Calculated properties

At the transition-state theory on HSE06-D3(BJ)//r2SCAN+rVV10 with a ωB97M-V cluster correction level, the etch step (*Si)SiH3 + HF(g) + H2O(g) → *SiH + H2O(g) + SiH3F(g) (HF breaking the last Si-Si back bond, with H2O as the proton's relay) on Si(111):H (1 H per top Si) (simulation box with 1.15 nm² in-plane area) (remark: r2SCAN+rVV10 missed its lab check on barriers) shows a log10 of the elementary-step rate constant in s⁻¹ from the adsorbed state at T = 25 °C of -13.6, a log10 of the elementary-step rate constant in s⁻¹ from the adsorbed state at T = 250 °C of -3.9 and a log10 of the elementary-step rate constant in s⁻¹ from the adsorbed state at T = 600 °C of 1.1. At the transition-state theory on r2SCAN+rVV10 level, the reaction PH3(g) → PH2* + H* (dissociative adsorption) at neighbouring atoms of two dimers in one row (bare Ge and bare Ge) on clean (001) surface of silicon with 2×1 periodicity (slab model with a 2.36 nm² lateral cell) (remark: this method missed its lab check on barriers; a higher saddle may lie on the way; the adsorbed state is at another site; the path was followed in a higher electronic state) shows a log10 k$_{ads}$→TS (k in s⁻¹) at 400 °C of 5.3, a log10 k$_{ads}$→TS (k in s⁻¹) at 600 °C of 6.9, a log10 k$_{ads}$→TS (k in s⁻¹) at 800 °C of 8.0 and a log10 k$_{ads}$→TS (k in s⁻¹) at 1000 °C of 8.7. At the transition-state theory on ωB97M-V//r2SCAN+rVV10 level, the reaction O-H* + YCp3 → O-Y(C5H5)2* + CpH (first ligand exchange) on SiO$_2$(101) surface (α-cristobalite) bearing 4.9 OH/nm² as single silanols (slab model with a 1.63 nm² lateral cell) (remark: r2SCAN+rVV10 missed its lab check on barriers; the products lie above the transition state) shows a log10 k$_{ads}$→TS (k in s⁻¹) at 100 °C of 2.9, a log10 k$_{ads}$→TS (k in s⁻¹) at 200 °C of 5.0, a log10 k$_{ads}$→TS (k in s⁻¹) at 300 °C of 6.4 and a log10 k$_{ads}$→TS (k in s⁻¹) at 400 °C of 7.3.